Co2Al2Ge in P-3m1 by SevenNet-0 (machine-learned potential) → elastic constant C44 49.31 GPa, Poisson's ratio (Hill average) 0.333, longitudinal speed of sound in a polycrystal 5.690 km/s, transverse speed of sound in a polycrystal 2.845 km/s, elastic Debye temperature 399.6 K